Computed values

LiMgSb (No. 186) | PBEsol | electron band mass: 0.29 m_e
PbZn3Se2Te2 (No. 8) | r2SCAN | electron band mass: 0.22 m_e
LiTiPdAl (No. 216) | PBEsol | electron band mass: 2.14 m_e
Al4PBiSb2 (R3m) | HSE06 | electron band mass: 0.12 m_e
NaPt2Se3 (No. 166) | PBEsol | electron band mass: 0.28 m_e
CsKIn2O2 (No. 8) | LDA | electron band mass: 0.45 m_e
CsAuClF2 (No. 12) | MGGAC (remark: doubtful) | electron band mass: 6.90 m_e
Ga7AlSe8 (P3m1) | LDA | electron band mass: 0.12 m_e